ordered Hf0.5Zr0.5O2 (Pc, #7), V_Hf, overall spin moment 1 μB when the defect charge is -3, 0 μB when it is -4 by DD-r²SCAN (remark: one charge is never the lowest (negative U); the host also self-traps holes; such values missed their lab check) -> vertical luminescence energy for valence-band hole capture, initial defect charge -4 0.67 eV, vertical hole photoionization energy of the defect in charge state -3 3.91 eV
wurtzite AlN, Hf_Al–V_N, overall spin moment 2 μB when the defect charge is 0, 1 μB when it is -1 by HSE06 (remark: such energies were too low in their lab check) -> vertical transition energy for radiative electron capture, initial charge state 0 0.64 eV, vertical photoionization energy for electron emission from charge state -1 2.01 eV, vertical luminescence energy for valence-band hole capture, initial defect charge -1 3.58 eV, vertical hole photoionization energy of the defect in charge state 0 4.95 eV
monoclinic HfO2, C_O–La_Hf, 4-fold Hf-coordinated O site, mean distance 2.20 Å, total magnetic moment 1 μB for q = -2 and 0 μB for q = -3, metastable configuration for q = -3 by HISS (remark: the pair isn't bound at some charges; the host also self-traps holes; such values missed their lab check) -> vertical luminescence energy for valence-band hole capture, initial defect charge -3 3.69 eV, vertical hole photoionization energy of the defect in charge state -2 5.70 eV
beta-Si3N4 (P63/m, #176), O_i–O_i, spin-polarized, total moment 0 μB at charge state 0 and 1 μB at charge state -1, not the lowest-energy structure but a metastable one at charge state -1 by HSE06 (remark: a lower electronic state was found; such energies were too low in their lab check) -> vertical transition energy for radiative electron capture, initial charge state 0 2.26 eV, vertical photoionization energy for electron emission from charge state -1 4.99 eV, vertical luminescence energy for valence-band hole capture, initial defect charge -1 0.78 eV, vertical hole photoionization energy of the defect in charge state 0 3.50 eV
zinc-blende GaP (F-43m), interstitial Ga, net spin 0 μB at charge +3 and 1 μB at charge +2 by DD-r²SCAN (remark: such values missed their lab check) -> vertical transition energy for radiative electron capture, initial charge state +3 1.96 eV, vertical photoionization energy for electron emission from charge state +2 2.22 eV, vertical luminescence energy for valence-band hole capture, initial defect charge +2 0.14 eV, vertical hole photoionization energy of the defect in charge state +3 0.40 eV
anatase TiO2 (I41/amd, #141), vanadium incorporated on the Ti sublattice, overall spin moment 1 μB when the defect charge is +2, 0 μB when it is +1 by HISS (remark: the same atoms are lower as another defect; such values missed their lab check) -> vertical transition energy for radiative electron capture, initial charge state +2 1.58 eV
MgO (Fm-3m), vacancy of O, net spin 1 μB at charge +1 and 0 μB at charge 0 by DD-r²SCAN (remark: such values missed their lab check) -> vertical transition energy for radiative electron capture, initial charge state +1 2.35 eV, vertical photoionization energy for electron emission from charge state 0 4.88 eV, vertical luminescence energy for valence-band hole capture, initial defect charge 0 3.74 eV, vertical hole photoionization energy of the defect in charge state +1 6.27 eV
bixbyite In2O3 (Ia-3), Te on O's site, net spin 0 μB at charge +2 and 1 μB at charge +1 by DD-r²SCAN (remark: one charge is never the lowest (negative U); the host also self-traps holes; such values missed their lab check) -> vertical luminescence energy for valence-band hole capture, initial defect charge +1 1.41 eV
C-type Y2O3, Ti_Y, Y site with O coordination number 6 and average bond distance 2.28 Å, supercell moment 0 μB for charge +1, 1 μB for charge 0 by HISS (remark: the host also self-traps holes; such values missed their lab check) -> vertical luminescence energy for valence-band hole capture, initial defect charge 0 2.47 eV, vertical hole photoionization energy of the defect in charge state +1 5.22 eV
α-quartz SiO2, V_O–V_O, overall spin moment 0 μB when the defect charge is +2, 1 μB when it is +1 by HISS (remark: one charge is never the lowest (negative U); an unsure charge correction; such values missed their lab check) -> vertical transition energy for radiative electron capture, initial charge state +2 2.87 eV, vertical photoionization energy for electron emission from charge state +1 6.42 eV, vertical luminescence energy for valence-band hole capture, initial defect charge +1 2.56 eV, vertical hole photoionization energy of the defect in charge state +2 6.10 eV
4H-SiC (P63mc, #186), Al_C, C_h site, net magnetic moment 2 μB when the charge is +1 and 1 μB when it is 0 by HSE06 (remark: the same atoms are lower as another defect; the spin is unsure; such energies were too low in their lab check) -> vertical transition energy for radiative electron capture, initial charge state +1 1.42 eV, vertical photoionization energy for electron emission from charge state 0 2.18 eV, vertical luminescence energy for valence-band hole capture, initial defect charge 0 0.96 eV, vertical hole photoionization energy of the defect in charge state +1 1.72 eV
monoclinic ZrO2 (P21/c, #14), Tc_Zr, overall spin moment 2 μB when the defect charge is +1, 3 μB when it is 0 by DD-r²SCAN (remark: such values missed their lab check) -> vertical transition energy for radiative electron capture, initial charge state +1 2.26 eV, vertical photoionization energy for electron emission from charge state 0 5.19 eV
beta-Ga2O3 (C2/m, #12), Pd_Ga, Ga site with O coordination number 6 and average bond distance 2.00 Å, supercell moment 0 μB for charge +1, 1 μB for charge 0 by DD-r²SCAN (remark: such values missed their lab check) -> vertical transition energy for radiative electron capture, initial charge state +1 1.35 eV, vertical photoionization energy for electron emission from charge state 0 3.94 eV
α-Al2O3 (R-3c, #167), Ge_Al, overall spin moment 1 μB when the defect charge is 0, 0 μB when it is -1 by HSE06 (remark: one charge is never the lowest (negative U); such energies were too low in their lab check) -> vertical transition energy for radiative electron capture, initial charge state 0 1.08 eV, vertical photoionization energy for electron emission from charge state -1 4.51 eV, vertical luminescence energy for valence-band hole capture, initial defect charge -1 3.60 eV, vertical hole photoionization energy of the defect in charge state 0 7.04 eV
zircon-type HfSiO4, Mn_Hf, overall spin moment 4 μB when the defect charge is -1, 5 μB when it is -2 by r²SCAN (remark: such energies were too low in their lab check) -> vertical transition energy for radiative electron capture, initial charge state -1 2.20 eV, vertical photoionization energy for electron emission from charge state -2 4.52 eV, vertical luminescence energy for valence-band hole capture, initial defect charge -2 1.47 eV, vertical hole photoionization energy of the defect in charge state -1 3.80 eV
wurtzite GaN (P63mc), interstitial F next to interstitial H, net spin 1 μB at charge +1 and 0 μB at charge 0, in a metastable form at charge 0 by r²SCAN (remark: the same atoms are lower as another defect; one charge would lose its carrier to a band; such energies were too low in their lab check) -> vertical transition energy for radiative electron capture, initial charge state +1 0.49 eV, vertical hole photoionization energy of the defect in charge state +1 1.88 eV
zinc-blende GaAs, C_i, spin-polarized, total moment 1 μB at charge state +1 and 2 μB at charge state 0, not the lowest-energy structure but a metastable one at charge state +1 by DD-r²SCAN (remark: the spin is unsure; such values missed their lab check) -> vertical transition energy for radiative electron capture, initial charge state +1 1.02 eV, vertical photoionization energy for electron emission from charge state 0 1.29 eV, vertical luminescence energy for valence-band hole capture, initial defect charge 0 0.06 eV, vertical hole photoionization energy of the defect in charge state +1 0.33 eV
InGaZnO4 (P2/m, #10), Sn_In–W_In, with cation order, pair on In (6×O, ⟨d⟩ = 2.19 Å) and In (6×O, ⟨d⟩ = 2.19 Å), m = 1 μB (q = +3), 2 μB (q = +2), metastable structure for q = +2 by DD-r²SCAN (remark: the pair isn't bound at some charges; such values missed their lab check) -> vertical transition energy for radiative electron capture, initial charge state +3 0.14 eV, vertical photoionization energy for electron emission from charge state +2 2.33 eV, vertical luminescence energy for valence-band hole capture, initial defect charge +2 1.75 eV, vertical hole photoionization energy of the defect in charge state +3 3.94 eV
diamond cubic Si (Fd-3m), Bi on Si's site next to interstitial Si, net spin 0 μB at charge +1 and 1 μB at charge 0, in a metastable form at charge 0 by HISS (remark: such values missed their lab check) -> vertical transition energy for radiative electron capture, initial charge state +1 0.16 eV, vertical photoionization energy for electron emission from charge state 0 0.31 eV, vertical luminescence energy for valence-band hole capture, initial defect charge 0 1.11 eV, vertical hole photoionization energy of the defect in charge state +1 1.26 eV
zinc-blende Si0.5Ge0.5, V_Ge–O_i, atomically ordered alloy, net magnetization 1 μB/cell (q = -1), 0 μB/cell (q = -2) by HISS (remark: the same atoms are lower as another defect; such values missed their lab check) -> vertical transition energy for radiative electron capture, initial charge state -1 0.13 eV, vertical photoionization energy for electron emission from charge state -2 0.46 eV, vertical luminescence energy for valence-band hole capture, initial defect charge -2 0.89 eV, vertical hole photoionization energy of the defect in charge state -1 1.22 eV
h-BN (P63/mmc, #194), H_i, overall spin moment 1 μB when the defect charge is 0, 0 μB when it is -1 by DD-r²SCAN (remark: one charge is never the lowest (negative U); such values missed their lab check) -> vertical transition energy for radiative electron capture, initial charge state 0 2.34 eV, vertical photoionization energy for electron emission from charge state -1 4.58 eV, vertical luminescence energy for valence-band hole capture, initial defect charge -1 2.15 eV, vertical hole photoionization energy of the defect in charge state 0 4.40 eV